Calculated properties

We ran rev-vdW-DF2 on Sn₃ZnO₄ (P4mm) and found that its me* is 0.57 m0.
We ran DFT-PBEsol on rock-salt LiBr (Fm-3m) (at 1 GPa) and found that its me* is 0.34 m0.
When WSSe (P-3m1) (uniaxial strain ε = +2% along [11-20]) is calculated with DFT (LDA) (remark: doubtful), the me* is 0.52 m0.
We ran GFN1-xTB (tight binding) on AlB6N7 (Fmm2) (at 4 GPa) and found that its me* is 0.76 m0.
We ran DFT-PBEsol on Al₃InZn₂O₈ (R-3m) and found that its me* is 0.30 m0.
When dialuminum tritelluride (R3) ([1-100]–[0001] shear strain: +4.5%) is calculated with DFT (LDA), the me* is 0.30 m0.
We ran PBEsol+D3(BJ) on InGa5P3As3 (Cm) (-2.25% biaxial strain in the (001) plane, other dimensions held) and found that its me* is 0.13 m0.
When LiPSe₂ (Cm) is calculated with DFT-PBEsol (remark: doubtful: the gap is so narrow that the bands may be inverted), the me* is 0.04 m0.